PtNa$_2$H$_8$ [#12] | r²SCAN | splitting of the top two valence bands 0.00 eV
AgBaSb [#187] | r2SCAN+rVV10 | splitting of the top two valence bands 0.00 eV
Mg2UO2(PO4)2 [C2/m] | r²SCAN | splitting of the top two valence bands 0.01 eV
SrVO$_5$SeF [#61] | r²SCAN | splitting of the top two valence bands 0.02 eV
CuErSrS$_3$ [#63] | r²SCAN | splitting of the top two valence bands 0.00 eV
ZrGeO$_4$ [#88] | r²SCAN | splitting of the top two valence bands 0.00 eV
FeP$_4$ [#15] | r²SCAN | splitting of the top two valence bands 0.43 eV
TaSc$_3$O$_7$ [#20] | r²SCAN | splitting of the top two valence bands 0.14 eV
Ca4TiSn3Si4O20 [P-1] | r²SCAN | splitting of the top two valence bands 0.01 eV
UCd$_2$O$_5$ [#15] | r²SCAN | splitting of the top two valence bands 0.07 eV
TmDyNa$_2$Te$_4$ [#10] | r2SCAN+rVV10 | splitting of the top two valence bands 0.01 eV
InHg$_2$CsBr$_4$ [#1] | r2SCAN+rVV10 | splitting of the top two valence bands 0.75 eV
Mg$_2$TlRb$_2$Br$_7$ [#139] | r2SCAN+rVV10 | splitting of the top two valence bands 0.00 eV
C6H14N8NiO2 [P21/c] | r2SCAN+rVV10 | splitting of the top two valence bands 0.00 eV
C$_{12}$H$_6$F$_6$N$_2$O [#15] | r2SCAN+rVV10 | splitting of the top two valence bands 0.09 eV
AlAg$_2$AsSe$_4$ [#82] | r2SCAN+rVV10 | splitting of the top two valence bands 0.72 eV
O3-ScNaO$_2$ | r²SCAN | splitting of the top two valence bands 0.00 eV
Cs3TiOF5 [I4mm] | r²SCAN | splitting of the top two valence bands 0.00 eV
C$_{14}$H$_{16}$N$_2$S [#2] | r2SCAN+rVV10 | splitting of the top two valence bands 0.15 eV
sulvanite Cu3NbS4 [P-43m] | r²SCAN | splitting of the top two valence bands 0.00 eV
CaKPS$_4$ [#11] | r2SCAN+rVV10 | splitting of the top two valence bands 0.12 eV
Br [Cmce] | r2SCAN+rVV10 | splitting of the top two valence bands 0.00 eV
AgCsH$_2$I$_4$ [#23] | r2SCAN+rVV10 | splitting of the top two valence bands 0.05 eV
VBaF$_7$ [#11] | r²SCAN | splitting of the top two valence bands 0.00 eV